formula, space group, case, theory, remark, result
baddeleyite-type hafnium dioxide, -, "S incorporated on the O sublattice (S_O), charge +2, on the O site with 3 Hf at 2.04 to 2.14 Å, atom: Hf with 6 O at 2.02 to 2.27 Å and 1 S at 2.49 Å, 2.3 Å from the defect", HSE06 ΔSCF on r2SCAN geometries, "such values missed their lab check, which had only other elements; the frozen core may make Hf's shifts 10 to 20% too large", Hf 4f XPS chemical shift relative to the defect-free host 0.44 eV
alpha-cristobalite SiO2 (101) surface carrying 4.9 × 10¹⁴ single silanols/cm², -, "band of the rock of NH2 bonded to Hf (one mode per cell) at the reacting site after the step O-HfCl3* + NH3 → O-HfCl2(NH2)* + HCl (earlier: HfCl4 binds at O-H and loses Cl as HCl), A_cell = 1.6 nm²", rev-vdW-DF2, such values missed their lab check in r2SCAN+rVV10; the product may have lower forms, harmonic vibrational frequency 590 cm-1
"Al(111) slab, initially bare, with H surface coverage of 29.0 atoms per square nanometre", -, "removal of one surface atom as AlH3(g), A = 0.83 nm² per surface cell", RPBE//r2SCAN+rVV10, "not checked against measurements; a rebuilt layer, which a real surface needn't reach; an upper bound", "removal energy at the easiest site found, with any ligands taken from the surface 1.22 eV"
the reaction HCOOH* → COOH* + H* on W(110), -, -, optB88-vdW//rev-vdW-DF2, not checked against measurements, energy of reaction with all species adsorbed separately -0.33 eV
gaseous HfCpH2⁺, -, "singlet, cation of: (cyclopentadienyl)dihydridohafnium", ωB97X-D3(BJ), -, zero point energy (ZPE) 2.661 eV
TaC, Fm-3m, H trapped at a vacancy of C, PBEsol on rescaled r2SCAN geometries, not checked against measurements, common logarithm of the vacancy content per matrix atom that puts half of the H in H–vacancy complexes at 100 °C -30.9; common logarithm of the vacancy content per matrix atom that puts half of the H in H–vacancy complexes at 400 °C -17.2; common logarithm of the vacancy content per matrix atom that puts half of the H in H–vacancy complexes at 800 °C -10.9
gas-phase reaction TiCl3(OiPr) → TiCl2(OiPr) + Cl, -, -, a collision-limit estimate on ωB97M-V//PBE0-D3(BJ), not checked against measurements, log10 of the upper-bound first-order rate constant (s⁻¹) in the high-pressure limit at 200 °C -23.5; log10 of the upper-bound first-order rate constant (s⁻¹) in the high-pressure limit at 300 °C -16.4; log10 of the upper-bound first-order rate constant (s⁻¹) in the high-pressure limit at 400 °C -11.4
Si-C bond-breaking step in wet etching of low-k SiCOH (modeled by the Si(OH)3-CH3 cluster) by aqueous NH2O⁻, -, "with 3 extra explicit water molecules and 1 M etchant, via an associative route", LC-ωPBE-D3(BJ)/SMD//B3LYP-D4, this method missed its lab check, "Gibbs energy change ΔG for forming the prereaction complex from the separated reactants at 25 °C -8.6 kJ/mol; Gibbs energy of activation Δ‡G for TS1 measured from the isolated reactants (formation of the Si-O bond, 25 °C) 31.2 kJ/mol; ΔG(separated reactants → intermediate adduct) at 25 °C 24.8 kJ/mol; Gibbs free energy of TS2 (Si–C bond cleavage with H transfer) relative to the separated reactants at 25 °C 137.0 kJ/mol; ΔGPC relative to isolated reactants (T = 25 °C) -86.2 kJ/mol"
gaseous SiMe2(NHSiMe3), -, name: dimethyl(trimethylsilylamido)silicon, ωB97X-D3(BJ), -, zero point energy (ZPE) 5.503 eV
molybdenum monophosphide (MoP), #187, "freestanding 0.84-nm-thick (10-10)-oriented thin film, [0001] transport at 300 K, asymmetrically terminated film of 6 atomic planes, P-terminated top side decorated with ordered F adatoms at an areal density of 9.7 nm⁻²", r2SCAN, not checked against measurements, ballistic-limit G/W (chemical potential shift Δμ = -0.2 eV) 7.57 G₀/nm; ballistic-limit G/W (chemical potential shift Δμ = -0.1 eV) 7.90 G₀/nm; ballistic-limit G/W (chemical potential shift Δμ = +0.1 eV) 7.19 G₀/nm; ballistic-limit G/W (chemical potential shift Δμ = +0.2 eV) 5.80 G₀/nm
molybdenum (Mo), #229, off-center substitutional N at the Mo site, r2SCAN, -, Ω_rel (supercell size: 216 sites) -3.1 Å³; d_min(defect–Mo) 2.03 Å; off-centre displacement of the N defect atom from its site 1.37 Å; Bader charge of the N defect atom -1.41 e
gas-phase reaction [AlMe2(OEt)]2 → 2 AlMe2(OEt), -, -, PBE0-D3(BJ), not checked against measurements, "dissociation enthalpy ΔH at 298 K 247.9 kJ/mol; entropy of reaction, ΔS_rxn (T = 298 K, P = 1 bar) 231 J/(mol K)"
SrNb4O6, #123, r2SCAN-relaxed structure, HSE06 + Boltzmann transport with a constant relaxation time, "the same calculation in r2SCAN missed its lab check on Hall coefficients for a constant mean free path; the mean Hall coefficient's sign depends on the scattering that is assumed; so anisotropic that a polycrystal's value can lie far from the mean; numerically unsure, as it hardly conducts in one direction", "low-field Hall coefficient R0 for H ∥ a at T = 295 K -6.13 ×10⁻¹⁰ m³/C; ordinary weak-field Hall coefficient at 295 K with the field along the c axis (negative for electron-like carriers) -3.25 ×10⁻¹⁰ m³/C; low-field ordinary Hall constant at 295 K, averaged over field directions (positive if hole-like) -5.17 ×10⁻¹⁰ m³/C"
gas-phase reaction SiH3N(C(CH3)(NCH3))(CH3) → SiHN(C(CH3)(NCH3))(CH3) + H2, -, -, RPBE//PBE0-D3(BJ), not checked against measurements, reaction enthalpy at 298 K 86.3 kJ/mol
Ir(111) surface with a 1/4 ML (2×2) oxygen overlayer in fcc hollow sites, -, "C atom (bonded to 2 F and C, and to O of the surface) of intact adsorbed hexafluorobutadiene, adsorbed at an areal density of 0.98/nm²", r2SCAN on r2SCAN+rVV10 geometries, "at best metastable, as a reacted form is lower; a bond of the surface opens", "Q_Bader of C (ground state) 1.83 e; QTAIM charge of C in the presence of the core hole, including the hole's charge 0.69 e; screening electrons gained by the adsorbate with the core hole (Bader count, which overstates charge transfer) 1.27"
transition state 2 for aqueous-phase rupture of the Si–O bond by H₂O with HF assistance in a SiF3-OSiH3 cluster representing SiO2, -, "3 further explicit waters, etchant at 1 mol/L, associative path; at this point: 2 H transfers", B3LYP-D4/C-PCM, -, silicon–oxygen separation along the bond to the leaving group 1.664 Å; abs(ν_imag) 390 cm-1
amorphous In-Ga oxide (In:Ga = 1:1), -, "O atom (bonded to 1 In and 2 Ga at 1.79 to 2.06 Å), defect-free, quenched sample 2", r2SCAN, such values missed their lab check; a learned potential made the glass, ¹⁷O NMR quadrupolar coupling parameter C_Q 4.91 MHz; electric-field-gradient (EFG) asymmetry η 0.24
vanadium disilicide (VSi2), #180, "H bound to the Si vacancy, H adjacent to 2 V and 1 Si", PBEsol on rescaled r2SCAN geometries, not checked against measurements, "vacancy trapping energy of interstitial hydrogen neglecting zero-point energy (positive when trapping is favorable) 1.01 eV; zero-point-corrected vacancy binding energy E_bind of interstitial H (ZPE from r2SCAN, positive when binding is favorable) 1.07 eV"
Ca-Si co-doped wurtzite AlN with 16.7% Ca and 16.7% Si on the cation sites, -, "(0001) film, +3% biaxial strain, one Al32Ca8Si8N48 SQS", r2SCAN+rVV10, -, "(Z*11 + Z*22)/2 of N, mean, with axis 3 along c -2.62 e; average Born effective charge of N along the c axis -2.72 e"
gas-phase ion-pair formation e⁻ + B(tBu)Cl2 → BCl2⁻ + tBu⁺ + e⁻, -, -, PBE0-D3(BJ)//ωB97X-D3(BJ), not checked against measurements, "Eth (thermochemical, 0 K) 9.48 eV"
gaseous ZnMe(CH2Ph)⁺, -, "doublet, cation of: (benzyl)(methyl)zinc", ωB97X-D3(BJ), -, zero point energy (ZPE) 4.187 eV
"V_Si near the SiO2/Si(001) interface, model 3", -, "4.8 Å on the Si side of interface 2, site bonded to 4 Si atoms", HSE06, one site in one model; a nearby site is lower; a lower state of another sort isn't counted; the defect moves or rebonds away from this site; this method missed its lab check, "thermodynamic charge-state transition energy (0/-1) from the top of the silicon valence band 0.48 eV; EC − Et (0/-1, Si) 0.65 eV; ε(0/-1) − E_VBM, a-SiO2 4.64 eV; E_CBM(a-SiO2) − ε(0/-1) 2.84 eV"
bare Ru(0001) surface, -, "HfCl4 adsorbed on a full inhibitor layer of pyridine (bound by pyridine → pyridine*; 2.5 per nm²), slab cell with a surface area of 1.57 nm²", optB88-vdW//r2SCAN+rVV10, "not checked against measurements; the inhibitors move aside, over an unknown barrier", "adsorption energy of the intact molecule, negative when bound -1.11 eV"
"fluorinated beta-Ga2O3(010), 11.6 F/nm²", -, "ligand transfer F* + TiCl4 → Cl* + TiFCl3, which hands Cl to a top Ga atom (originally bonded to 3 F and 2 O; already with 1 Cl in place of as many F), A = 1.37 nm² per surface cell", r2SCAN+rVV10, "the surface is metastable, as it has a lower form", "Cl-Ga separation at the saddle point (bond formed in the reaction) 2.32 Å; Ti-F separation at the saddle point (bond formed in the reaction) 1.90 Å; r(Ti-Cl) at the TS, bond broken 3.00 Å; r(F-Ga) at the TS, bond broken 1.97 Å; lower bound on ν‡, the imaginary frequency at the saddle point 54 cm-1"
diamond cubic elemental silicon, -, "Li interstitial neighboring a substitutional Zn impurity (Li_i–Zn_Si), lowest-energy structure taken separately for each charge", DD-r2SCAN, -, "Ω_rel at q = 0 7.5 Å³; lowest (most negative or least positive) strain derivative of the formation energy among defect orientations, (001) biaxial tension, q = 0 -67 meV/%; largest (most positive or least negative) strain derivative of the formation energy among defect orientations, (001) biaxial tension, q = 0 -54 meV/%; strain derivative of the defect formation energy for uniaxial stress along [110] (tensile strain positive), charge state 0, minimum over defect orientations -56 meV/%; highest slope of formation energy vs. tensile strain among defect orientations, uniaxial stress along [110], charge 0 5 meV/%"
gas-phase reaction Hf(CH3)2Cp2 → Hf(cyclo[CCHCHCHCH])(CH3)Cp + CH4, -, -, r2SCAN+rVV10//PBE0-D3(BJ), not checked against measurements, reaction enthalpy at 298 K 221.8 kJ/mol
non-crystalline InGaZnO4, -, "Zn atom (bonded to 4 O; 3.43 Å from the defect) at an O vacancy holding one H (charge +1; as H on metal; the missing O was bonded to 2 Ga and 1 Zn; nearest metals Zn at 2.2 Å, Ga at 2.2 Å, Ga at 2.4 Å, Zn at 2.8 Å and Ga at 3.2 Å)", LAK on r2SCAN geometries, such values missed their lab check; a learned potential made the glass, C_Q(⁶⁷Zn) 20.5 MHz
gaseous MoO2H2, -, name: dihydridodioxomolybdenum, PBE0-D3(BJ)//ωB97X-D3(BJ), not checked against measurements, vertical ionization potential 11.80 eV; adiabatic IP (cation undergoes rearrangement) 8.49 eV; EA_vert 1.78 eV; EA (adiabatic) 2.34 eV; anion vertical electron detachment energy (VEDE) 2.85 eV
Al2O3 on InGa3Zn2O8 (both amorphous), -, Ga atom (bonded to 1 H at 1.65 Å and 3 O at 1.79 to 1.89 Å; bonded to the added H; 0.6 Å into the amorphous InGa3Zn2O8 from the interface) at an O vacancy with added 2 H (charge +2; 0.9 Å into the amorphous InGa3Zn2O8 from the interface) in a stack, r2SCAN ΔSCF on HSE06 geometries, atoms' shifts narrowly missed their lab check; one small model of the interface; includes a wider rearrangement of the stack, ΔEB(Ga 2p) referenced to the average line position inside the a-InGa3Zn2O8 layer without the defect 0.69 eV
otherwise H-passivated Si(001)-2×1 surface, -, "reaction SiH3Cl(g) → SiH3* + Cl* (dissociative adsorption) at neighbouring atoms of two dimers in one row (bare Ge and bare Ge), lateral cell area of 2.36 nm²", r2SCAN+rVV10, not checked against measurements, "adsorption energy prior to reaction, negative for binding -0.36 eV; reaction energy relative to the separated reactants -1.91 eV"
SiH2CH2⁺ + H + 2e⁻ channel in electron ionization of gaseous CH2SiH3, -, parent molecule: silylmethyl radical, ωB97M-V//ωB97X-D3(BJ), not checked against measurements, "Eth (thermochemical, 0 K) 10.99 eV"
gaseous BH3(OH2), -, name: aquatrihydridoboron, binary-encounter-Bethe (BEB) theory on Hartree-Fock orbitals with an ωB97M-V threshold, not checked against measurements, "σ_ion (total, electron impact, 12 eV) 0.112 Å²; σ_ion (total, electron impact, 15 eV) 0.815 Å²; σ_ion (total, electron impact, 20 eV) 2.00 Å²; σ_ion (total, electron impact, 30 eV) 3.82 Å²; σ_ion (total, electron impact, 50 eV) 5.25 Å²; σ_ion (total, electron impact, 70 eV) 5.56 Å²"